Simulation summary

Compound  Space group  System  Method  Result
Cs3U3NpS8  R-3m  237Np Mössbauer spectroscopy  r2SCAN+rVV10  Np Mössbauer isomer shift with respect to NpAl2 19 mm/s
PtAsS4  C2/m  -  r2SCAN+rVV10  stiffness coefficient c44 51.0 GPa; stiffness coefficient c55 14.0 GPa; stiffness coefficient c66 7.3 GPa; stiffness coefficient c15 -2.6 GPa; stiffness coefficient c25 -2.7 GPa; stiffness coefficient c35 -14.1 GPa
NbFeB3  Cmcm  -  DFT (r2SCAN)  bulk elastic modulus 254 GPa
Ca8Au2Sn  C2/m  -  DFT (r2SCAN)  formation energy -0.5 eV/atom
TaNiTe2  P3m1  -  r2SCAN+rVV10  Fermi-level DOS including spin-orbit effects 0.53 per eV per atom
K2Al(IO3)6  R-3  -  DFT (r2SCAN)  saturation magnetic polarisation Js 0.024 T; Fermi-level spin polarization -23 %
Y8Si3PTe3  R-3m  -  r2SCAN+rVV10  reflectivity (450 nm) 35 %; reflectivity (550 nm) 33 %; reflectivity (633 nm) 41 %; reflectivity (650 nm) 41 %
Ta4Ir  I4/m  -  DFT (r2SCAN)  average net Bader charge per Ta atom 0.44 e; average net Bader charge per Ir atom -1.75 e
Sr2AgGaN  P21/m  -  DFT (r2SCAN)  average Bader volume of Sr 20.6 Å³; average Bader volume of Ag 38.2 Å³; average Bader volume of Ga 22.1 Å³; average Bader volume of N 19.8 Å³
CaY2Al6  P6/mmm  -  DFT (r2SCAN)  absorptive part of the interband relative permittivity at 0.5 eV 32; absorptive part of the interband relative permittivity at 0.75 eV 28; absorptive part of the interband relative permittivity at 1 eV 23; absorptive part of the interband relative permittivity at 1.25 eV 17; absorptive part of the interband relative permittivity at 1.5 eV 19; absorptive part of the interband relative permittivity at 2 eV 23
LiZn(CO3)(OH)  Pmn21  -  DFT (r2SCAN)  conduction-band density-of-states effective mass 0.57 m_e; effective density of states in the conduction band at room temperature 1.1e+19 cm^-3; energy of the next conduction band above the lowest one 0.98 eV; effective mass of a hole (m*h) 2.7 m_e; density-of-states mass md* for holes 11 m_e; hole effective density of states (Nv) at room temperature 9.3e+20 cm^-3
Gd3MoO7  P212121  -  r2SCAN+U  Mo–O nearest-neighbor distance 1.84 angstrom; Gd–O nearest-neighbor distance 2.23 angstrom